[PBEsol + dilute-defect thermodynamics] CuAl intermetallic in C2/m, copper-on-aluminum antisite defect, site of multiplicity 4 and symmetry m, lowest such form found, cell with β = 125° (remark: not checked against measurements): effective (Arrhenius) formation energy at 300 °C (stoichiometric crystal) = 0.75 eV, effective (Arrhenius) formation energy at 300 °C (0.2 at.% excess Al) = 1.34 eV, effective (Arrhenius) formation energy at 300 °C (0.2 at.% excess Cu) = 0.35 eV
[scalar-relativistic r²SCAN] neutral Tc atom interacting with a neutral Hg atom in vacuum, lowest electronic state found, relative to the separate atoms (remark: not checked against measurements; r2SCAN's free Tc atom has a configuration that isn't the lowest in CCSD(T)): interaction energy (1.8 Å apart) = 10.22 eV, interaction energy (2 Å apart) = 4.160 eV, interaction energy (2.2 Å apart) = 1.299 eV, interaction energy (2.4 Å apart) = 0.109 eV, interaction energy (2.6 Å apart) = -0.305 eV
[r2SCAN meta-GGA] alpha-trisilicon tetranitride, rhenium substituting for silicon, on the 6c site with 4 N neighbours at a mean 1.74 Å: distance from the Re atom to its nearest neighbour, N (charge -1) = 1.92 Å, displacement of the Re atom from the lattice site (charge -1) = 0.42 Å
[BEEF-vdW on rescaled rev-vdW-DF2 geometries] single W-for-Ir substitution 0.3 Å under the mixed Al–Ir termination of IrAl(110) (remark: the same calculation in rev-vdW-DF2 missed its lab check on pure metals): substitution energy (W taken from solid W, Ir returned to solid Ir) = 2.61 eV, segregation energy (from the like site 4.4 Å deep, negative if this site is favored) = -0.35 eV
[r²SCAN-D4//ωB97X-D3(BJ)] gas-phase ion-pair formation e⁻ + As(NMe2) → As⁻ + NMe2⁺ + e⁻ (remark: not checked against measurements; a ground state's spin is unsure; the ion is taken intact, though it has a lower isomer): thermochemical threshold energy at 0 K = 9.91 eV
[ωB97M-V/SMD//B3LYP-D4] intermediate in the aqueous oxidation of the Ge-Ge bond of Ge(GeH3)F2-GeH3 (a cluster model of germanium) by HO2⁻, 3 further explicit waters, etchant at 1 mol/L, multistep oxidation; at this point: adduct: Ge-Ge Wiberg bond order (bond to the leaving group) = 0.94, intrinsic atomic orbital charge on the central Ge = 0.94 e, intrinsic atomic orbital charge on the leaving Ge = 0.29 e, Ge-O Wiberg bond order (new bond) = 0.68
[r2SCAN meta-GGA] a-InGaZnO (In:Ga:Zn = 3:1:1), In atom (neighbours O at 2.04, 2.06, 2.11 and 2.18 Å; nearest metal Ga at 3.06 Å; 2.29 Å from the defect) at an O vacancy (charge +1; the missing O was bonded to 2 In, 1 Ga and 1 Zn; nearest metals Ga at 1.6 Å, In at 2.2 Å, In at 2.3 Å, Zn at 2.6 Å and Ga at 3.2 Å) (remark: not checked against measurements; a learned potential made the glass; the structure isn't a minimum in HSE06; it may ionize in a larger cell; this method's Ga and In couplings were 30 to 70% too small in two measured radicals; the isotropic part lacks core polarization; this form is never the stable one in HSE06): isotropic ¹¹⁵In hyperfine coupling = 247 MHz, principal ¹¹⁵In hyperfine value (smallest in size) = 240 MHz, principal ¹¹⁵In hyperfine value (middle in size) = 242 MHz, principal ¹¹⁵In hyperfine value (largest in size) = 258 MHz
[PBEsol (partly with r²SCAN force constants) + T-matrix and Boltzmann transport] cassiterite (tin(IV) oxide), yttrium substituting for tin, charge -1, no free-carrier scattering, averaged over directions (remark: the same calculation in r2SCAN missed its lab check on dopants that give free carriers; the defect's scattering is probably a little low): threshold defect concentration (lowering the lattice thermal conductivity at 300 K by 10%) = 6.6e+19 cm⁻³
[r2SCAN meta-GGA] interstitial H in amorphous In-Ga-Zn oxide (In:Ga:Zn = 4:1:1), mean over O sites bonded to 2 In + 1 Ga (remark: a learned potential made the glass; not checked against measurements): energy relative to the average O site (charge +1) = -0.10 eV
[r²SCAN+rVV10//rev-vdW-DF2] reaction Ru(EtCp)* + H* → Ru* + EtCpH* on Ru(10-15), EtCpH: 1-ethylcyclopentadiene (remark: this method puts whole depositions too far uphill): reaction energy (each species adsorbed separately) = 0.91 eV
[transition-state theory on r²SCAN+rVV10] amorphous HfO2 with 6.7 OH per nm², reaction O-H* + Hf(MeCp)2Me2 → O-Hf(MeCp)2Me* + CH4 (Hf(MeCp)2Me2 = dimethylbis(methylcyclopentadienyl)hafnium) at a full inhibitor layer of acetic acid (bound by AcOH + OH* → C2H3O2* + H2O; 6.7 per nm²), less one molecule per cell,, 1.19 nm² cell, gas at 10 Pa (remark: not checked against measurements; a surface atom is drawn up, over an unknown barrier; one patch of a glass that a learned potential made; with estimated vibrations): Arrhenius activation energy of desorption of the gaseous product (250 °C) = 0.01 eV, log10 of the prefactor of desorption of the gaseous product in s⁻¹ (250 °C) = 12.9, log10 of the rate constant of desorption of the gaseous product in s⁻¹ (250 °C) = 12.8
[r²SCAN+rVV10] tetragonal (P42/nmc) HfO2 with Ce on 6.25% of the cation sites, clamped to the polar phase's (111) plane at +1% biaxial strain, in its own lowest orientation, one quasi-random Hf30Ce2O64 cell (remark: the tetragonal cell is distorted, and is tetragonal only on average): volume per cation site = 33.82 Å³, mean in-plane stress (positive if tensile) = 0.5 GPa